Relaxed structures from a DFT study of Pd at the Σ13 (431)[-111] symmetric tilt grain boundary in bcc Mo

They can include metastable forms and reference structures, such as a clean host or a free molecule. Learned potentials proposed many of the starting structures, and made any amorphous part.

A periodic cell (Mo159Pd), relaxed in r2SCAN with the first 24 atoms held:
160
Lattice="10.9146 0 0 -4.5478 9.2756 0 0 0 25.2111" pbc="T T T"
Mo 1.447 1.663 0.618
Mo 4.175 1.663 0.618
Mo 6.904 1.663 0.618
Mo 9.633 1.663 0.618
Mo -2.049 4.208 0.898
Mo 0.68 4.208 0.898
Mo 3.409 4.208 0.898
Mo 6.138 4.208 0.898
Mo -2.865 6.838 1.715
Mo -0.137 6.838 1.715
Mo 2.592 6.838 1.715
Mo 5.321 6.838 1.715
Mo -0.591 2.2 23.496
Mo 2.138 2.2 23.496
Mo 4.866 2.2 23.496
Mo 7.595 2.2 23.496
Mo -4.323 8.845 24.313
Mo -1.594 8.845 24.313
Mo 1.135 8.845 24.313
Mo 3.864 8.845 24.313
Mo -0.827 6.301 24.593
Mo 1.902 6.301 24.593
Mo 4.63 6.301 24.593
Mo 7.359 6.301 24.593
Mo -3.894 9.243 2.33
Mo -1.165 9.243 2.332
Mo 1.558 9.246 2.334
Mo 4.29 9.243 2.333
Mo -0.265 2.52 2.945
Mo 2.463 2.518 2.944
Mo 5.19 2.517 2.944
Mo 7.918 2.52 2.943
Mo -1.124 4.978 3.457
Mo 1.604 4.977 3.461
Mo 4.334 4.978 3.458
Mo 7.061 4.978 3.457
Mo -2.056 7.481 4.161
Mo 0.674 7.48 4.162
Mo 3.402 7.482 4.159
Mo 6.134 7.481 4.166
Mo 1.582 0.71 4.776
Mo 4.294 0.714 4.792
Mo 7.035 0.71 4.777
Mo 9.759 0.706 4.762
Mo 0.657 3.212 5.377
Mo 3.384 3.211 5.38
Mo 6.112 3.212 5.378
Mo 8.841 3.213 5.377
Mo -0.226 5.7 5.97
Mo 2.507 5.703 5.969
Mo 5.231 5.697 5.971
Mo 7.971 5.693 5.979
Mo -3.888 8.211 6.638
Mo -1.158 8.212 6.637
Mo 1.571 8.208 6.638
Mo 4.299 8.209 6.639
Mo -0.241 1.41 7.187
Mo 5.236 1.423 7.232
Mo 7.963 1.42 7.228
Mo 2.47 1.434 7.281
Mo 4.314 3.924 7.835
Mo 7.04 3.927 7.829
Mo 1.598 3.956 7.814
Mo -1.116 3.9 7.858
Mo -2.049 6.419 8.443
Mo 0.674 6.434 8.447
Mo 6.132 6.43 8.445
Mo 3.418 6.445 8.453
Mo -0.256 8.932 9.145
Mo 2.475 8.931 9.149
Mo -2.965 8.885 9.152
Mo 5.232 8.967 9.173
Pd 0.65 2.074 9.689
Mo 3.464 2.121 9.681
Mo 6.157 2.114 9.661
Mo 8.843 2.11 9.659
Mo -0.204 4.718 10.281
Mo 2.505 4.658 10.266
Mo 5.25 4.663 10.278
Mo 7.98 4.662 10.272
Mo -1.241 7.082 10.903
Mo 1.491 7.084 10.891
Mo 4.21 7.065 10.893
Mo 6.953 7.052 10.881
Mo 2.448 0.414 11.646
Mo 5.219 0.417 11.702
Mo 7.952 0.428 11.72
Mo 10.652 0.408 11.816
Mo -0.958 2.95 11.939
Mo 1.775 2.986 12.012
Mo 4.463 2.966 11.998
Mo 7.189 2.969 11.986
Mo -3.273 7.595 13.215
Mo -0.545 7.624 13.227
Mo 2.185 7.609 13.226
Mo 4.903 7.575 13.233
Mo 5.676 5.05 13.51
Mo 0.22 5.066 13.499
Mo 2.941 5.053 13.514
Mo 8.421 5.051 13.487
Mo 1.041 2.437 14.305
Mo 3.768 2.439 14.33
Mo 6.508 2.429 14.32
Mo 9.234 2.428 14.288
Mo 2.061 0.029 14.924
Mo 4.797 0.031 14.944
Mo 7.527 0.023 14.937
Mo 10.25 0.025 14.92
Mo 6.628 6.746 15.544
Mo -1.563 6.75 15.546
Mo 1.164 6.753 15.547
Mo 3.895 6.75 15.553
Mo -0.704 4.289 16.051
Mo 2.02 4.295 16.063
Mo 4.754 4.29 16.063
Mo 7.486 4.288 16.054
Mo 0.219 1.786 16.762
Mo 2.949 1.791 16.765
Mo 5.683 1.789 16.766
Mo 8.415 1.787 16.759
Mo -3.409 8.563 17.373
Mo -0.681 8.563 17.378
Mo 2.049 8.562 17.383
Mo 4.779 8.559 17.379
Mo -2.485 6.057 17.979
Mo 0.24 6.058 17.981
Mo 2.969 6.058 17.982
Mo 5.702 6.057 17.98
Mo -1.607 3.571 18.571
Mo 1.121 3.571 18.572
Mo 3.851 3.571 18.573
Mo 6.581 3.571 18.572
Mo 2.055 1.059 19.242
Mo 4.784 1.06 19.243
Mo 7.514 1.06 19.241
Mo 10.243 1.059 19.241
Mo -1.613 7.848 19.832
Mo 1.116 7.848 19.833
Mo 3.847 7.849 19.833
Mo 6.575 7.848 19.833
Mo -0.69 5.345 20.435
Mo 2.038 5.345 20.435
Mo 4.767 5.344 20.435
Mo 7.496 5.345 20.435
Mo 0.225 2.842 21.05
Mo 8.412 2.841 21.05
Mo 2.953 2.842 21.051
Mo 5.683 2.842 21.05
Mo 1.155 0.338 21.754
Mo 3.883 0.338 21.755
Mo 6.612 0.338 21.756
Mo 9.341 0.338 21.755
Mo -2.537 7.155 22.267
Mo 0.191 7.155 22.268
Mo 2.92 7.155 22.267
Mo 5.649 7.155 22.267
Mo -1.617 4.605 22.881
Mo 1.111 4.605 22.882
Mo 3.84 4.606 22.881
Mo 6.569 4.606 22.881

A slab (Mo159Pd), relaxed in r2SCAN with the first 24 atoms held:
160
Lattice="10.9146 0 0 -4.5478 9.2756 0 0 0 36.94" pbc="T T F"
Mo -0.585 2.224 16.757
Mo 2.144 2.224 16.757
Mo 4.873 2.224 16.757
Mo 7.601 2.224 16.757
Mo -4.319 8.871 17.565
Mo -1.59 8.871 17.565
Mo 1.139 8.871 17.565
Mo 3.868 8.871 17.565
Mo -0.819 6.332 17.856
Mo 1.911 6.332 17.856
Mo 4.639 6.332 17.856
Mo 7.368 6.332 17.856
Mo 1.452 1.682 19.084
Mo 4.18 1.682 19.084
Mo 6.909 1.682 19.084
Mo 9.638 1.682 19.084
Mo -2.052 4.222 19.363
Mo 0.677 4.222 19.363
Mo 3.405 4.222 19.363
Mo 6.134 4.222 19.363
Mo -2.862 6.845 20.187
Mo -0.134 6.845 20.187
Mo 2.595 6.845 20.187
Mo 5.324 6.845 20.187
Mo -3.421 7.449 6.495
Mo -0.693 7.449 6.495
Mo 2.036 7.449 6.495
Mo 4.765 7.449 6.495
Mo 0.18 5.029 7.018
Mo 2.909 5.029 7.018
Mo 5.638 5.029 7.018
Mo 8.366 5.029 7.018
Mo 1.142 2.527 7.618
Mo 3.871 2.527 7.618
Mo 6.599 2.527 7.618
Mo 9.328 2.527 7.618
Mo 2.034 0.053 8.11
Mo 4.763 0.052 8.11
Mo 7.491 0.052 8.11
Mo 10.22 0.053 8.11
Mo -1.567 6.814 8.77
Mo 1.162 6.814 8.769
Mo 3.891 6.814 8.77
Mo 6.619 6.814 8.77
Mo -0.68 4.312 9.372
Mo 2.049 4.311 9.372
Mo 4.778 4.311 9.372
Mo 7.507 4.311 9.372
Mo 0.264 1.812 9.999
Mo 2.992 1.812 9.998
Mo 5.721 1.812 9.998
Mo 8.45 1.812 9.998
Mo -3.395 8.61 10.602
Mo -0.666 8.61 10.602
Mo 2.063 8.61 10.602
Mo 4.792 8.61 10.602
Mo -2.492 6.097 11.257
Mo 0.237 6.097 11.257
Mo 2.965 6.097 11.256
Mo 5.694 6.097 11.256
Mo -1.597 3.587 11.849
Mo 1.131 3.587 11.849
Mo 3.86 3.588 11.849
Mo 6.589 3.587 11.849
Mo 2.063 1.083 12.498
Mo 4.792 1.083 12.498
Mo 7.521 1.083 12.498
Mo 10.249 1.083 12.498
Mo -1.613 7.886 13.09
Mo 1.115 7.886 13.09
Mo 3.844 7.886 13.09
Mo 6.573 7.886 13.09
Mo -0.674 5.38 13.701
Mo 2.054 5.38 13.701
Mo 4.783 5.38 13.701
Mo 7.512 5.38 13.701
Mo 0.237 2.874 14.312
Mo 2.966 2.874 14.312
Mo 5.694 2.874 14.311
Mo 8.423 2.874 14.312
Mo 1.164 0.369 15.008
Mo 3.893 0.369 15.008
Mo 6.621 0.369 15.008
Mo 9.349 0.369 15.008
Mo -2.529 7.183 15.521
Mo 0.2 7.182 15.521
Mo 2.928 7.183 15.522
Mo 5.657 7.183 15.521
Mo -1.609 4.632 16.148
Mo 1.12 4.632 16.149
Mo 3.849 4.631 16.149
Mo 6.577 4.632 16.148
Mo -3.887 9.256 20.792
Mo -1.162 9.257 20.797
Mo 1.567 9.255 20.794
Mo 4.296 9.258 20.799
Mo -0.261 2.534 21.412
Mo 2.466 2.532 21.416
Mo 5.194 2.533 21.416
Mo 7.923 2.533 21.415
Mo -1.114 4.991 21.931
Mo 1.614 4.992 21.932
Mo 4.34 4.992 21.933
Mo 7.07 4.99 21.931
Mo -2.043 7.496 22.628
Mo 0.686 7.495 22.629
Mo 3.412 7.494 22.627
Mo 6.144 7.494 22.626
Mo 1.585 0.728 23.242
Mo 4.319 0.727 23.241
Mo 7.042 0.728 23.24
Mo 9.777 0.723 23.233
Mo 3.382 3.232 23.85
Mo 6.108 3.233 23.849
Mo 8.84 3.227 23.846
Mo 0.658 3.232 23.852
Mo -0.218 5.704 24.441
Mo 2.509 5.702 24.449
Mo 5.237 5.705 24.441
Mo 7.965 5.705 24.439
Mo -3.873 8.208 25.09
Mo -1.148 8.209 25.086
Mo 1.581 8.206 25.088
Mo 4.313 8.215 25.085
Mo -0.227 1.444 25.69
Mo 2.508 1.444 25.688
Mo 5.222 1.449 25.698
Mo 7.957 1.443 25.677
Mo -1.135 3.958 26.326
Mo 4.325 3.951 26.347
Mo 7.057 3.959 26.328
Mo 1.606 3.954 26.351
Mo -2.009 6.434 26.943
Mo 0.706 6.433 26.942
Mo 3.445 6.436 26.942
Mo 6.166 6.437 26.944
Mo -2.946 8.927 27.579
Mo -0.228 8.941 27.561
Mo 2.501 8.933 27.56
Mo 5.231 8.934 27.568
Mo 0.657 2.149 28.12
Mo 3.388 2.167 28.216
Mo 6.155 2.159 28.164
Mo 8.859 2.162 28.163
Mo -0.225 4.633 28.801
Mo 2.505 4.736 28.815
Mo 5.21 4.66 28.843
Mo 7.946 4.673 28.819
Mo -1.14 7.144 29.332
Mo 1.592 7.145 29.308
Mo 7.034 7.148 29.315
Mo 4.338 7.165 29.328
Mo 2.513 0.278 29.901
Mo 5.181 0.385 29.93
Mo 7.908 0.385 29.913
Mo 10.664 0.416 29.888
Mo -1.259 2.828 30.435
Pd 1.539 2.818 30.505
Mo 4.384 2.785 30.453
Mo 7.041 2.799 30.462

A slab (Mo160Pd), relaxed in r2SCAN with the first 24 atoms held:
161
Lattice="10.9146 0 0 -4.5478 9.2756 0 0 0 36.94" pbc="T T F"
Mo -0.585 2.224 16.757
Mo 2.144 2.224 16.757
Mo 4.873 2.224 16.757
Mo 7.601 2.224 16.757
Mo -4.319 8.871 17.565
Mo -1.59 8.871 17.565
Mo 1.139 8.871 17.565
Mo 3.868 8.871 17.565
Mo -0.819 6.332 17.856
Mo 1.911 6.332 17.856
Mo 4.639 6.332 17.856
Mo 7.368 6.332 17.856
Mo 1.452 1.682 19.084
Mo 4.18 1.682 19.084
Mo 6.909 1.682 19.084
Mo 9.638 1.682 19.084
Mo -2.052 4.222 19.363
Mo 0.677 4.222 19.363
Mo 3.405 4.222 19.363
Mo 6.134 4.222 19.363
Mo -2.862 6.845 20.187
Mo -0.134 6.845 20.187
Mo 2.595 6.845 20.187
Mo 5.324 6.845 20.187
Pd 0.306 0.66 5.885
Mo -3.381 7.411 6.471
Mo -0.717 7.441 6.484
Mo 2.063 7.461 6.504
Mo 4.779 7.505 6.478
Mo 0.184 5.032 7.008
Mo 2.933 5.049 7.018
Mo 8.389 4.989 7
Mo 5.64 5.053 7.011
Mo 3.87 2.541 7.613
Mo 6.609 2.524 7.623
Mo 9.341 2.517 7.582
Mo 1.165 2.577 7.584
Mo 2.042 0.058 8.076
Mo 4.746 0.055 8.107
Mo 7.488 0.052 8.129
Mo 10.168 0.039 8.167
Mo -1.565 6.812 8.765
Mo 1.164 6.817 8.767
Mo 3.892 6.815 8.777
Mo 6.623 6.81 8.762
Mo -0.674 4.305 9.368
Mo 2.056 4.328 9.379
Mo 4.782 4.315 9.368
Mo 7.517 4.303 9.367
Mo 0.263 1.813 9.99
Mo 2.987 1.818 9.989
Mo 5.718 1.817 10
Mo 8.443 1.814 10.008
Mo -3.391 8.611 10.599
Mo -0.673 8.612 10.596
Mo 2.053 8.611 10.605
Mo 4.778 8.6 10.631
Mo -2.491 6.096 11.254
Mo 0.236 6.099 11.256
Mo 2.963 6.094 11.253
Mo 5.7 6.097 11.255
Mo -1.597 3.587 11.849
Mo 1.131 3.586 11.848
Mo 3.862 3.59 11.851
Mo 6.588 3.589 11.85
Mo 2.063 1.084 12.495
Mo 4.789 1.085 12.496
Mo 7.516 1.087 12.503
Mo 10.251 1.085 12.499
Mo -1.614 7.885 13.088
Mo 1.114 7.886 13.089
Mo 3.846 7.888 13.087
Mo 6.577 7.885 13.093
Mo -0.674 5.379 13.699
Mo 2.054 5.38 13.701
Mo 4.781 5.38 13.7
Mo 7.512 5.38 13.7
Mo 0.237 2.874 14.312
Mo 2.964 2.873 14.312
Mo 5.693 2.874 14.313
Mo 8.424 2.874 14.311
Mo 1.164 0.37 15.006
Mo 3.892 0.369 15.007
Mo 6.621 0.369 15.008
Mo 9.35 0.369 15.009
Mo -2.528 7.182 15.522
Mo 0.199 7.183 15.521
Mo 2.927 7.183 15.523
Mo 5.657 7.183 15.521
Mo -1.61 4.632 16.149
Mo 1.119 4.632 16.149
Mo 3.849 4.631 16.149
Mo 6.577 4.632 16.147
Mo -3.889 9.255 20.792
Mo -1.16 9.255 20.792
Mo 1.568 9.255 20.792
Mo 4.297 9.255 20.792
Mo -0.262 2.532 21.416
Mo 2.467 2.532 21.416
Mo 5.196 2.532 21.416
Mo 7.924 2.532 21.416
Mo -1.115 4.992 21.931
Mo 1.614 4.992 21.931
Mo 4.343 4.992 21.931
Mo 7.071 4.992 21.931
Mo -2.043 7.497 22.63
Mo 0.686 7.497 22.629
Mo 3.415 7.497 22.629
Mo 6.143 7.497 22.629
Mo 1.593 0.728 23.238
Mo 4.322 0.728 23.238
Mo 7.05 0.728 23.238
Mo 9.779 0.728 23.238
Mo 0.654 3.234 23.848
Mo 3.383 3.234 23.849
Mo 6.112 3.234 23.849
Mo 8.841 3.234 23.849
Mo -0.216 5.706 24.441
Mo 2.512 5.706 24.441
Mo 5.241 5.706 24.441
Mo 7.97 5.706 24.441
Mo -3.877 8.211 25.09
Mo -1.149 8.211 25.09
Mo 1.58 8.211 25.09
Mo 4.309 8.211 25.09
Mo -0.224 1.445 25.683
Mo 2.505 1.445 25.683
Mo 5.233 1.445 25.683
Mo 7.962 1.445 25.683
Mo -1.127 3.957 26.337
Mo 1.602 3.957 26.337
Mo 4.331 3.957 26.337
Mo 7.059 3.957 26.337
Mo -2.016 6.435 26.941
Mo 0.712 6.435 26.941
Mo 3.441 6.435 26.941
Mo 6.17 6.435 26.941
Mo -2.96 8.935 27.567
Mo -0.231 8.935 27.567
Mo 2.498 8.935 27.567
Mo 5.226 8.935 27.567
Mo 0.701 2.161 28.17
Mo 3.43 2.161 28.17
Mo 6.158 2.161 28.17
Mo 8.887 2.161 28.17
Mo -0.246 4.676 28.829
Mo 2.483 4.676 28.829
Mo 5.211 4.676 28.829
Mo 7.94 4.676 28.829
Mo -1.138 7.15 29.321
Mo 1.59 7.15 29.321
Mo 4.319 7.15 29.321
Mo 7.048 7.15 29.321
Mo 2.448 0.377 29.922
Mo 5.176 0.377 29.922
Mo 7.905 0.377 29.922
Mo 10.634 0.377 29.922
Mo -1.153 2.796 30.444
Mo 1.575 2.796 30.444
Mo 4.304 2.796 30.444
Mo 7.033 2.796 30.444

A slab (Mo159Pd), relaxed in r2SCAN with the first 24 atoms held:
160
Lattice="10.9146 0 0 -4.5478 9.2756 0 0 0 36.94" pbc="T T F"
Mo -0.585 2.224 16.757
Mo 2.144 2.224 16.757
Mo 4.873 2.224 16.757
Mo 7.601 2.224 16.757
Mo -4.319 8.871 17.565
Mo -1.59 8.871 17.565
Mo 1.139 8.871 17.565
Mo 3.868 8.871 17.565
Mo -0.819 6.332 17.856
Mo 1.911 6.332 17.856
Mo 4.639 6.332 17.856
Mo 7.368 6.332 17.856
Mo 1.452 1.682 19.084
Mo 4.18 1.682 19.084
Mo 6.909 1.682 19.084
Mo 9.638 1.682 19.084
Mo -2.052 4.222 19.363
Mo 0.677 4.222 19.363
Mo 3.405 4.222 19.363
Mo 6.134 4.222 19.363
Mo -2.862 6.845 20.187
Mo -0.134 6.845 20.187
Mo 2.595 6.845 20.187
Mo 5.324 6.845 20.187
Mo -3.422 7.448 6.495
Mo -0.693 7.448 6.495
Mo 2.035 7.448 6.495
Mo 4.764 7.448 6.495
Mo 0.18 5.029 7.018
Mo 2.908 5.029 7.018
Mo 5.637 5.029 7.018
Mo 8.365 5.029 7.018
Mo 1.141 2.527 7.618
Mo 3.87 2.527 7.618
Mo 6.598 2.527 7.618
Mo 9.327 2.527 7.618
Mo 2.033 0.052 8.11
Mo 4.762 0.052 8.11
Mo 7.49 0.052 8.11
Mo 10.219 0.052 8.11
Mo -1.567 6.813 8.77
Mo 1.161 6.813 8.77
Mo 3.89 6.813 8.77
Mo 6.619 6.813 8.77
Mo -0.68 4.311 9.372
Mo 2.048 4.311 9.372
Mo 4.777 4.311 9.373
Mo 7.506 4.311 9.372
Mo 0.263 1.812 9.999
Mo 2.992 1.812 9.999
Mo 5.72 1.812 9.999
Mo 8.449 1.812 9.999
Mo -3.395 8.609 10.602
Mo -0.667 8.609 10.602
Mo 2.062 8.609 10.602
Mo 4.791 8.609 10.602
Mo -2.493 6.097 11.257
Mo 0.236 6.097 11.257
Mo 2.965 6.097 11.257
Mo 5.693 6.097 11.257
Mo -1.598 3.587 11.849
Mo 1.131 3.587 11.85
Mo 3.859 3.587 11.849
Mo 6.588 3.587 11.85
Mo 2.063 1.083 12.499
Mo 4.792 1.083 12.498
Mo 7.52 1.083 12.499
Mo 10.249 1.083 12.498
Mo -1.614 7.886 13.09
Mo 1.115 7.886 13.09
Mo 3.844 7.886 13.09
Mo 6.572 7.886 13.09
Mo -0.675 5.379 13.701
Mo 2.054 5.379 13.701
Mo 4.783 5.379 13.701
Mo 7.512 5.379 13.701
Mo 0.236 2.874 14.312
Mo 2.965 2.873 14.312
Mo 5.694 2.874 14.312
Mo 8.422 2.873 14.312
Mo 1.163 0.369 15.008
Mo 3.892 0.369 15.008
Mo 6.621 0.369 15.008
Mo 9.349 0.369 15.008
Mo -2.53 7.183 15.521
Mo 0.199 7.182 15.522
Mo 2.928 7.182 15.521
Mo 5.657 7.183 15.522
Mo -1.609 4.632 16.15
Mo 1.12 4.631 16.149
Mo 3.849 4.633 16.15
Mo 6.577 4.631 16.15
Mo -3.89 9.255 20.788
Mo -1.162 9.254 20.794
Mo 1.568 9.256 20.791
Mo 4.297 9.255 20.793
Mo -0.262 2.531 21.416
Mo 2.465 2.531 21.416
Mo 5.193 2.532 21.418
Mo 7.923 2.531 21.417
Mo -1.115 4.99 21.931
Mo 1.615 4.99 21.931
Mo 4.341 4.991 21.93
Mo 7.072 4.989 21.927
Mo -2.049 7.497 22.633
Mo 0.688 7.494 22.629
Mo 3.411 7.497 22.629
Mo 6.14 7.494 22.626
Mo 1.592 0.728 23.242
Mo 4.321 0.728 23.237
Mo 7.049 0.726 23.237
Mo 9.779 0.726 23.239
Mo 0.657 3.232 23.848
Mo 6.109 3.235 23.85
Mo 8.838 3.233 23.847
Mo 3.38 3.229 23.855
Mo -0.215 5.705 24.434
Mo 2.517 5.704 24.442
Mo 5.241 5.709 24.434
Mo 7.969 5.706 24.441
Mo -3.882 8.21 25.098
Mo -1.143 8.209 25.083
Mo 1.574 8.216 25.097
Mo 4.309 8.209 25.092
Mo -0.227 1.445 25.681
Mo 2.502 1.439 25.69
Mo 5.233 1.445 25.685
Mo 7.961 1.447 25.679
Mo -1.125 3.95 26.334
Mo 1.601 3.959 26.336
Mo 4.333 3.963 26.338
Mo 7.058 3.962 26.335
Mo -2.007 6.434 26.939
Mo 0.714 6.439 26.927
Mo 3.454 6.44 26.941
Mo 6.166 6.438 26.951
Mo -2.965 8.915 27.514
Mo -0.251 8.94 27.586
Mo 2.499 8.934 27.557
Mo 5.221 8.955 27.589
Mo 0.723 2.141 28.193
Mo 3.448 2.18 28.162
Mo 6.162 2.15 28.168
Mo 8.879 2.174 28.161
Mo -0.242 4.67 28.811
Mo 2.457 4.682 28.845
Mo 5.208 4.664 28.845
Mo 7.931 4.689 28.826
Mo -1.112 7.102 29.301
Mo 1.57 7.155 29.323
Mo 4.322 7.161 29.318
Mo 7.064 7.167 29.297
Mo 5.254 0.34 29.906
Mo 10.552 0.441 29.944
Pd 2.409 0.349 29.973
Mo 7.905 0.378 29.95
Mo 4.283 2.773 30.407
Mo 7.038 2.787 30.439
Mo 1.504 2.927 30.435
Mo -1.158 2.821 30.456
